First-principles data

We ran HSE06 hybrid DFT on Y,Ge-codoped polar orthorhombic (Pca2_1) HfO2 with Y on 12.5% and Ge on 6.25% of the cation sites and compensating vacancies on 3.12% of the O sites (0 GPa, Hf26Y4Ge2O62 quasirandom supercell, single configuration) (remark: not checked against measurements) and found that its calculated band gap (counting any defect levels) is 5.44 eV.
When a lone Ga adatom on the H-terminated 4H-SiC(0001) surface, one H per top-layer Si is calculated with transition-state theory on PBEsol with r²SCAN+rVV10's prefactor (remark: the same calculation in r2SCAN+rVV10 missed its lab check on barriers; only a scale, as the barrier is under 3 kT), the rate per path of hopping in the easiest direction (25 °C) is 1.2e+11 s⁻¹, the rate per path of hopping in the easiest direction (100 °C) is 1.9e+11 s⁻¹, the rate per path of hopping in the easiest direction (250 °C) is 3.2e+11 s⁻¹ and the rate per path of hopping in the easiest direction (400 °C) is 4.2e+11 s⁻¹.
When the reaction Ca* + F* + HCOOH(g) → Ca(HCOO)* + HF(g) at a top Ca atom (originally bonded to 7 F) on CaF2(111) (1.52 nm² cell) is calculated with ωB97M-V//r²SCAN+rVV10 (remark: not checked against measurements), the reaction energy of the ligand's uptake is 0.13 eV.
When a Ge_2Si≡Ge• centre near the interface of SiO2 on relaxed Si0.25Ge0.75(001) (0.5 Å into the Si0.25Ge0.75 from interface 2, total charge 0, reaction: Ge• + NH3 → Ge-NH2 + H) is calculated with RPBE (remark: one path at one site in one model; the bonds that change differ from those named; the released atom ends up bonded, not free; not checked against measurements), the reverse barrier is 0.26 eV.